Within PBE, cubic CsW2S6 in Fd-3m, No. 227 is found to have a density of electronic states g(E) within roughly 0.4 eV on either side of the Fermi level of 0.477 states/eV per atom.
monoclinic Ti3CN2 in C2/c, No. 15 was studied in PBE, where its density of electronic states g(E) within roughly 0.4 eV on either side of the Fermi level equals 0.345 states/eV per atom.
Within PBEsol, trigonal Co3Pd in P-3m1, No. 164 (uniaxial strain ε = -3% along [0001]) is found to have a density of electronic states g(E) within roughly 0.4 eV on either side of the Fermi level of 1.066 states/eV per atom, a spin polarization ratio near the Fermi energy of -56.25 %, a largest single-site spin moment (m_max) of 1.915 Bohr magnetons, a strain energy of 11.49 meV atom⁻¹ and a σ_uniaxial (tensile > 0) of -10.37 GPa.
Ni7Al2Si2 in P-6m2 was studied in LDA, where its density of electronic states g(E) within roughly 0.4 eV on either side of the Fermi level equals 0.486 states/eV per atom.
monoclinic ordered SnCd2Se1.5Te1.5 in Cm, No. 8 (in the unit cell of Sn2Ge4Se3Te3) was studied in PBE, where its density of electronic states g(E) within roughly 0.4 eV on either side of the Fermi level equals 0.126 states/eV per atom.
Sn4Ge3Si5 in Cm (+2% biaxial strain in the (010) plane, other dimensions held) was studied in revPBE, where its density of electronic states g(E) within roughly 0.4 eV on either side of the Fermi level equals 0.073 states/eV per atom, its strain energy equals 8.246 meV atom⁻¹ and its mean in-plane normal stress in the tension-positive convention equals 2.111 GPa.
Within PBE, monoclinic Al13Os4 in C2/m, No. 12 (uniaxially strained by +1.5% along [100], zero transverse strain) is found to have a density of electronic states g(E) within roughly 0.4 eV on either side of the Fermi level of 0.252 states/eV per atom, a strain energy of 2.743 meV atom⁻¹ and a σ_uniaxial (tensile > 0) of 3.687 GPa.
Sr2HfRuO6 in P4/mbm was studied in PBE, where its density of electronic states g(E) within roughly 0.4 eV on either side of the Fermi level equals 0.382 states/eV per atom.